Computed values

| Formula | System | Functional | Remark | Result |
|---|---|---|---|---|
| substitutional chlorine impurity (Cl_O) in amorphous InGaZnO$_4$ prepared by melt quenching at 270 K/ps | in place of an O atom that was bonded to Ga at 1.82 and 1.84 Å and In at 2.31 Å, Fermi level at the bottom of the conduction band, with 1/2 Cl$_2$ and 1/2 O$_2$ as references | r2SCAN | a learned potential made the glass; not checked against measurements; one site in one model; may include the glass's own relaxation | E$_{form}$, charge state +1 2.25 eV |
| Mo(NH$_2$)Cl$_5$* decomposition to Mo(NH)Cl$_5$* + H* over Mo/N-terminated β-Mo$_2$N(001) | - | harmonic transition-state theory on optB88-vdW//rev-vdW-DF2 | the same calculation in rev-vdW-DF2 missed its lab check on barriers | log10 of the forward rate constant in s⁻¹ at 200 °C 1.6; log10 of the forward rate constant in s⁻¹ at 300 °C 3.8; log10 of the forward rate constant in s⁻¹ at 400 °C 5.3; 300 °C reverse rate constant per site at unit coverages, log10(k/s⁻¹) 3.5 |
| otherwise H-covered Si(001)-2×1 with unrebonded SB steps | reaction SiH2Cl* + H* → SiH2* + HCl(g) (elimination from an adsorbed fragment; the group's Cl leaves with the other site's H) at two neighbouring atoms of a step's edge (Si-SiH2Cl and Si-H), 4.73 nm² cell | HSE06-D3(BJ)//r2SCAN+rVV10 with a ωB97M-V cluster correction | not checked against measurements; a lower path may exist | ΔE‡ 3.25 eV |
| the fcc Cu(111) / fcc Ir(111) junction | the lowest in energy of 3 small samples, listed from the bottom up, matched at 13:12 surface cells, strained by up to 1.7%, each crystal's close-packed rows turned from the last one's by 16°, with about 50% of the atoms exchanged at random between the two interfacial planes | RPBE | the same calculation in r2SCAN missed its lab check; the mixing is imposed, and needn't be stable | W$_{adh}$ for Cu (bottom)/Ir (top), incl. unmixing energy 2.27 J/m² |
| amorphous In-Ga-Zn oxide (In:Ga:Zn = 10:1:1) | Zn atom (neighbours O at 1.95, 2.01 and 2.03 Å; H at 1.61 Å; nearest metal Ga at 2.91 Å; 1.61 Å from the defect) at an O vacancy holding two H (charge 0; as two H on metals; the missing O was bonded to 2 In, 1 Ga and 1 Zn; nearest metals Ga at 2.2 Å, Zn at 2.2 Å, In at 2.2 Å, In at 2.3 Å and In at 3.6 Å) | r2SCAN | not checked against measurements; a learned potential made the glass; with the core hole its sign may differ | Zn 1s BE shift (initial state only) vs. mean Zn BE of the defect-free film 0.56 eV; Zn 1s binding energy shift in the initial-state approximation, relative to the same atom without the defect 0.53 eV |
| amorphous multicomponent oxide with In, Ga and Zn cations in a mole ratio of 1:4:1 | O atom (bonded to 2 In and 1 Ga; 3.01 Å from the defect) at an O vacancy (charge 0; the missing O was bonded to 1 In and 2 Ga; nearest metals Ga at 1.6 Å, Ga at 1.7 Å, In at 2.0 Å, Ga at 3.0 Å and Ga at 3.3 Å) | LAK on r2SCAN geometries | such values missed their lab check; a learned potential made the glass | C_Q(¹⁷O) 3.97 MHz |
| wurtzite-type Al$_{0.75}$Sc$_{0.25}$N containing Si at 6.25% of cation sites and charge-balancing cation vacancies at 2.08% of cation sites | (0001) film, -1% biaxial strain, one Al$_{32}$Sc$_{12}$Si$_3$N$_{48}$ SQS | r2SCAN+rVV10 | - | (Z*$_{11}$ + Z*$_{22}$)/2 of N, mean, with axis 3 along c -2.70 e; average Born effective charge of N, ∥ c -2.84 e |
| gas-phase reaction AlMe2(nBu) → AlMe2 + nBu | - | a collision-limit estimate on ωB97M-V//PBE0-D3(BJ) | not checked against measurements | upper-bound log10 k(p→∞) at 200 °C, with k in s⁻¹ -17.5; upper-bound log10 k(p→∞) at 300 °C, with k in s⁻¹ -10.9; upper-bound log10 k(p→∞) at 400 °C, with k in s⁻¹ -6.3 |
| Mn in place of one W atom 4.4 Å below the W(110) surface | - | rev-vdW-DF2 | this method missed its lab check on pure metals | substitution energy relative to an isolated Mn atom and bulk W -3.30 eV |
| methylated amorphous SiO2 (a model of SiOCH), with 2.8 Si-CH3 and 1.4 OH per nm² | MoO2Cl2 adsorbed on a full inhibitor layer of butylphosphonic acid (bound by BuPO3H2 + OH* → PC4H10O3* + H2O; 0.7 per nm²), 1.45 nm² cell, gas at 10 Pa | transition-state theory on ωB97M-V//r2SCAN+rVV10 | not checked against measurements; one patch of a glass that a learned potential made; the slab may have a lower form; with estimated vibrations | log10 of the equilibrium fractional coverage of the molecular (non-dissociated) precursor state at 400 °C, ignoring its reactions -7.3 |
| hydroxylated α-Al2O3(0001), with 15.3 bridging OH per nm² | Al atom (bonded to Cl, and to O of the surface) of intact adsorbed AlCl, coverage 0.73 per nm² | PBEsol ΔSCF on r2SCAN+rVV10 geometries | its lab check passed, but had no case like this; partly dissociated, with a bond stretched by over 18% | ΔE$_B$(Al 2p3/2) relative to the substrate line 0.25 eV |
| dissociation of adsorbed MoO$_2$Br into adsorbed MoO$_2$ and Br on Mo(111) | - | RPBE//rev-vdW-DF2 | - | E$_{TS}$ − E$_{IS}$, with the adsorbed reactant as initial state 0.16 eV |
| reaction COOH* → CO* + OH* on Si-terminated PtSi(011) (axes b < a < c) | - | rev-vdW-DF2 | not checked against measurements | reaction energy at infinite separation of the adsorbed species -0.76 eV |
| one Bi atom on free-standing graphene with a Stone-Wales defect | at the transition state for passing through | r2SCAN+rVV10 | - | perpendicular distance from the mid-plane of the sheet 0.03 Å; Bader charge of Bi 1.37 e; Hirshfeld magnetic moment of Bi 0.33 μB; N↑ − N↓ 1 μB; shortest bismuth–carbon distance 2.09 Å; E$_{def}$ of the sheet 11.39 eV |
| substitution of NO$_3$⁻ for H$_2$O in aqueous [Fe(H$_2$O)$_6$]³⁺ to form [Fe(NO$_3$)(H$_2$O)$_5$]²⁺ | ligand, in any protonation state: nitrate | ωB97M-V/C-PCM//B3LYP-D4 with no outer waters | the same calculation in ωB97M-V/SMD missed its lab check | lg K for complex formation at 25 °C 10.9 |
| self-trapped holes (a peroxide at charge +2) in amorphous In-Zn oxide (In:Zn = 2:1) | on atoms within a few Å of an O site at the top of the valence band, originally bonded to In at 2.02 Å, In at 2.03 Å, Zn at 2.34 Å, Fermi level at the conduction band minimum, against the perfect film | HSE06 | a learned potential made the glass; not checked against measurements, and a related check on crystals missed; one site in one model; includes a lasting rearrangement of the glass | E$_{form}$, charge state +2 2.14 eV |